First-principles data

tetragonal RbMnSb (P4/nmm, tetragonal) | HSE06 hybrid DFT (remark: doubtful) | hole mass (harmonic mean over directions): 0.559 m_e
hexagonal Mn3S2Te (P6_3mc, hexagonal) | HSE06 hybrid DFT | formation energy: -0.95 eV/atom
Mg6Cd2Zn4Te3S9 (Pm) | PBE0 | calculated band gap: 2.12 eV
Y2OsPt3Si4 (P-4m2) | r²SCAN+rVV10 | volume: 16.8 Å³/atom